crystal	system	theory	remark	result
hydroxylated α-Al2O3(0001) slab carrying 15.3 bridging OH groups per square nanometer of surface	Si atom (in SiH; bonded to H, and to 3 O of the surface) of the adsorbed product of the step O-H* + (O)2SiHCl* → (O)3SiH* + HCl (earlier: SiHCl3 binds at O-H and loses Cl as HCl, then the grafted group loses Cl as HCl to another O-H), adsorption density 0.73 nm⁻²	HSE06 ΔSCF on r2SCAN+rVV10 geometries	not checked against measurements; the product may have lower forms	core-level Si 2p3/2 binding-energy shift (relative to Si bonded to H and 3 Cl in gaseous SiHCl3) -3.86 eV
bare AlN(10-10)	Si atom (in H2ISi; bonded to 2 H and I, and to N of the surface) of reacted SiH2I2 (split into H2ISi (on Al and N) and I (on Al)), coverage 1.08 per nm²	r2SCAN ΔSCF on r2SCAN+rVV10 geometries	not checked against measurements; other products may be lower	core-level Si 2p3/2 binding-energy shift (relative to Si bonded to 2 H and 2 I in gaseous SiH2I2) -1.66 eV; initial-state part of the Si 2p3/2 shift (relative to Si bonded to 2 H and 2 I in gaseous SiH2I2) -0.60 eV; final-state (screening) part of the Si 2p3/2 shift (relative to Si bonded to 2 H and 2 I in gaseous SiH2I2) -1.06 eV